With PBE, we obtain for the (10-10) facet of hexagonal ZnTe (zinc telluride) [P6422] (t_film = 6.2 Å) an IP of 4.70 eV. Experiment gives ZnTe (phase not stated) an ionisation energy of 5.76 eV (photothreshold).
Calculations on Al substituting for Zn in L12 NbZn3 [Pm-3m] (1 in 24) with PBE yield a DOS within ~0.4 eV of EF of 0.326 states/eV per atom.
With PBE, we obtain for the (10-11) facet of trigonal SnGe2 [P-3m1] (3.5 Å thick hydrogen-passivated film) (remark: doubtful) a DOS within ~0.2 eV of EF of 0.027 states/eV per atom.
With LDA, we obtain for Sb substituting for S (site 1 of 2) in a sheet of Ge2SSe (12.5% Sb) (remark: doubtful) a total magnetic moment per cell of 0.377 μ_B and a max. atomic spin moment ms of 0.096 μ_B.
Calculations on the (001) facet of β-iron monoboride (t_film = 8.0 Å) with PBE yield a DOS within ~0.2 eV of EF of 0.642 states/eV per atom, a spin polarization near EF of -32.39 % and a max. atomic spin moment ms of 2.043 μ_B.
With PBE, we obtain for rhombohedral ordered Mg0.5Zn0.5GeO3 [R3] a VRH shear modulus G of 74.49 GPa, a Young's modulus (Voigt–Reuss–Hill average) of 193.8 GPa, an elastic constant C11 of 329.0 GPa and an elastic constant C12 of 133.3 GPa.
With LDA, we obtain for the (111) surface of TiAg3 [Pm-3m] (7.1 Å film) a work function φ of 4.34 eV.
Calculations on the (11-20) facet of rhombohedral GaBNP [R3m] (t_film = 6.4 Å) with PBE+D4 yield an IP of 5.27 eV.
With rVV10, we obtain for a nanosheet of rhombohedral chromium trichloride (2 ML) an IP of 6.82 eV.
Calculations on the (001) facet of tetragonal Li4PH [I41/a] (t_film = 6.0 Å) with HSE06@PBE yield a calculated lowest direct bandgap of 2.335 eV.
With r2SCAN, we obtain for neutral antisite Mg on the Co sublattice in orthorhombic MgCoGeO4 [Imma] (28-atom supercell) a total magnetic moment per cell of 3 μ_B and a max. atomic spin moment ms of 2.430 μ_B.
Calculations on Mg5ZnAl4N8 [P1] with PBEsol yield a calculated band gap of 2.39 eV.